{"formula": "AgAlSe2O8", "sg": "C2/m", "xc": "HSE06 hybrid DFT", "formation energy per atom [eV atom⁻¹]": -1.1}